Computed values

In2Te4S (P-1), temperature: 300; r2SCAN+rVV10; c-axis phonon thermal conductivity κph at room temperature (Boltzmann transport equation, r²SCAN meta-GGA) 0.77 W m⁻¹ K⁻¹